Within MACE-MPA-0 (machine-learned potential), NaLi3H12Si8O24 (P1) is found to have a bulk elastic modulus of 34 GPa.

Within DFT-HSE06, Sc3CoCu2 (010) (Cmmm) (20.2 Å thick layer) is found to have a vacuum work function of 3.6 eV.